Calculated properties

Within HSE06 on r2SCAN geometries, an O atom (bonded to 1 In, 1 Ga and 1 Zn; 3.64 Å from the defect) at an O vacancy holding one H (charge +1; as H on metal; the missing O was bonded to 3 In and 1 Zn; nearest metals In at 2.0 Å, Zn at 2.0 Å, In at 2.3 Å, In at 2.4 Å and Ga at 3.2 Å) in amorphous In-Ga-Zn oxide (In:Ga:Zn = 2:1:1) (remark: such values missed their lab check; a learned potential made the glass) is found to have a quadrupole coupling C_Q of ¹⁷O of 5.24 MHz. The reaction O-InEt2* + H2O → O-InEt(OH)* + C2H6 (co-reactant's ligand exchange; following O-H* + InEt3 → O-InEt2* + C2H6; the grafted In is bonded to one O and one OH of the surface) on (101) surface of α-cristobalite SiO2 with 4.9 Q³ silanols per nm² (simulation box cross-sectional area: 1.63 nm2) was studied in r2SCAN+rVV10, where its lower bound on the transition state's imaginary frequency equals 1165 cm-1.